DFT results

compound & space group & system & functional & remark & result & observed \\
\hline
tetragonal ScPt2 & I4/mmm & - & r2SCAN & - & average DOS within approximately ±0.2 eV of the Fermi level 0.618 states/eV per atom; ⟨vF⟩ 3.678 10⁵ m/s; Drude ħω_p (rms average over x, y and z) 4.277 eV; bare in-plane plasma frequency ωp,ab 3.929 eV; bare c-axis plasma frequency ωp,c 4.899 eV; product of resistivity and electron mean free path, averaged over directions 12.48 10⁻¹⁶ Ω m² & - \\
rhombohedral Hf2ZnN & R-3m & -2.4% biaxial strain in the (0001) plane & r²SCAN+D3(BJ)-ATM & - & average DOS within approximately ±0.2 eV of the Fermi level 0.371 states/eV per atom; ⟨vF⟩ 4.985 10⁵ m/s; E(ε) − E(0) 17.43 meV/atom; mean in-plane stress (negative in compression) -7.719 GPa & - \\
monoclinic CuAl & Pm & - & LDA & - & average DOS within approximately ±0.2 eV of the Fermi level 0.275 states/eV per atom & - \\
hexagonal BaRh3Sn2 & P6/mmm & - & r2SCAN & doubtful: the k-mesh, or the interpolation on it, may be too coarse & average DOS within approximately ±0.2 eV of the Fermi level 0.305 states/eV per atom & - \\
CsCl-type CoFe & - & - & LAK & - & average DOS within approximately ±0.2 eV of the Fermi level 0.290 states/eV per atom; ⟨vF⟩ 7.551 10⁵ m/s; spin polarization near the Fermi level -12.30 %; largest on-site spin moment 3.098 Bohr magnetons & ordered moment = 3 μB (B2, for Fe, ordered alloy, approximate value, polarised neutron diffraction) \\
CdSiAs2 & P-4m2 & - & LDA & - & average DOS within approximately ±0.2 eV of the Fermi level 0.142 states/eV per atom & - \\
tetragonal SrCd2SnSi & I4mm & - & BLYP & doubtful & average DOS within approximately ±0.2 eV of the Fermi level 0.353 states/eV per atom & - \\
tetragonal Al4ZnGa & P4/mmm & on the lattice of Mg4ZnGa & HSE12+SOC & - & average DOS within approximately ±0.2 eV of the Fermi level 0.402 states/eV per atom & - \\
Sc2SnTe & R3m & - & LDA & - & average DOS within approximately ±0.2 eV of the Fermi level 0.633 states/eV per atom; ⟨vF⟩ 2.936 10⁵ m/s & - \\
rhombohedral Zr6CSb & R-3 & on the lattice of Ti6CSb & PBEsol & - & average DOS within approximately ±0.2 eV of the Fermi level 0.773 states/eV per atom & - \\
Ti2CSi MAX phase & - & +1.5% biaxial strain in the (0001) plane, other dimensions held & PBEsol & - & average DOS within approximately ±0.2 eV of the Fermi level 0.389 states/eV per atom; E(ε) − E(0) 7.106 meV/atom; mean in-plane stress (negative in compression) 5.744 GPa & - \\
tetragonal TiAuSi2 & P4/mmm & on the lattice of TiAuAl2 & HSE06 & - & average DOS within approximately ±0.2 eV of the Fermi level 0.399 states/eV per atom; ⟨vF⟩ 5.865 10⁵ m/s & - \\
tetragonal HfPdNi2Ge2 & P4mm & +1% biaxial strain in the (001) plane & r2SCAN & - & average DOS within approximately ±0.2 eV of the Fermi level 0.928 states/eV per atom; Drude ħω_p (rms average over x, y and z) 3.692 eV; bare in-plane plasma frequency ωp,ab 4.032 eV; product of resistivity and electron mean free path, averaged over directions 11.05 10⁻¹⁶ Ω m²; (ρλ)_ab 9.591 10⁻¹⁶ Ω m²; ρλ product along [001] 15.91 10⁻¹⁶ Ω m² & - \\
tetragonal InGa2 & I4/mmm & on the lattice of InSn2 & HSEsol & doubtful & average DOS within approximately ±0.2 eV of the Fermi level 0.488 states/eV per atom; ⟨vF⟩ 9.779 10⁵ m/s & - \\
Ca3La2 & R-3m & - & PBEsol & - & average DOS within approximately ±0.2 eV of the Fermi level 1.404 states/eV per atom; Hill-averaged shear modulus GH 10.18 GPa; polycrystalline Young's modulus (Hill) 26.40 GPa; C11 40.60 GPa; C12 18.16 GPa; C13 7.76 GPa & - \\
ScPdIn5 & P4/mmm & - & optB88-vdW & - & average DOS within approximately ±0.2 eV of the Fermi level 0.416 states/eV per atom & - \\
Sn7Si & R3m & - & AM05 & - & average DOS within approximately ±0.2 eV of the Fermi level 0.075 states/eV per atom & - \\
tetragonal Ni2B & I4/mcm & +2.4% uniaxial strain along [001] & PBEsol & - & average DOS within approximately ±0.2 eV of the Fermi level 0.585 states/eV per atom; E(ε) − E(0) 4.289 meV/atom; uniaxial stress (tension positive) 6.782 GPa & - \\
orthorhombic Mo3AlGa2Sb3 & Fmm2 & - & HSE06 & - & average DOS within approximately ±0.2 eV of the Fermi level 0.052 states/eV per atom & - \\
hexagonal Ta4InC2P & P-6m2 & - & HSE06 & - & average DOS within approximately ±0.2 eV of the Fermi level 0.343 states/eV per atom; Hill-averaged shear modulus GH 127.5 GPa; polycrystalline Young's modulus (Hill) 318.8 GPa; C11 363.2 GPa; C12 96.53 GPa; C13 164.7 GPa & - \\
hexagonal SrCuGe & P63/mmc & +1.6% biaxial strain in the (11-20) plane, other dimensions held & PBEsol & - & average DOS within approximately ±0.2 eV of the Fermi level 0.784 states/eV per atom; E(ε) − E(0) 4.327 meV/atom; mean in-plane stress (negative in compression) 1.892 GPa & - \\
rhombohedral LaSc2N & R-3m & - & r2SCAN & - & average DOS within approximately ±0.2 eV of the Fermi level 1.132 states/eV per atom; ⟨vF⟩ 3.005 10⁵ m/s; Drude ħω_p (rms average over x, y and z) 4.518 eV; bare in-plane plasma frequency ωp,ab 5.276 eV; bare c-axis plasma frequency ωp,c 2.360 eV; product of resistivity and electron mean free path, averaged over directions 9.785 10⁻¹⁶ Ω m² & - \\
tetragonal YPdRhGe2 & I-4m2 & - & MS-B86bl & - & average DOS within approximately ±0.2 eV of the Fermi level 0.657 states/eV per atom & - \\
cubic AgCuSb & F-43m & - & r2SCAN & - & average DOS within approximately ±0.2 eV of the Fermi level 0.331 states/eV per atom; ⟨vF⟩ 10.15 10⁵ m/s; Drude ħω_p (rms average over x, y and z) 6.899 eV; product of resistivity and electron mean free path, averaged over directions 10.82 10⁻¹⁶ Ω m² & - \\